- Hf0.5Zr0.5O2:(La,V) in the polar Pca2₁ phase, on 9.38% and 9.38% of cation sites respectively, unstressed, disorder represented by a single Hf13Zr13La3V3O64 quasirandom cell: r2SCAN+rVV10 (remark: the polar phase is strongly distorted) effective coordination number (ECN) of La 6.8, average first-shell bond length of La 2.387 angstrom, effective coordination number (ECN) of Hf 6.1, average first-shell bond length of Hf 2.111 angstrom, effective coordination number (ECN) of Zr 6.3, average first-shell bond length of Zr 2.133 angstrom
- perovskite BaTiO3 with 1 La for Ba and 1 N for O in 8 formula units, lowest arrangement found, stress-free, space group Cm: r2SCAN+rVV10 (remark: not checked against measurements) ECN of La 11.2, maximum displacement of lanthanum atoms from their ideal sites 0.19 angstrom, average bond length dav of Ti 1.961 angstrom, shortest bond distance involving titanium 1.813 angstrom, ECN of Ti 5.4, maximum displacement of titanium atoms from their ideal sites 0.22 angstrom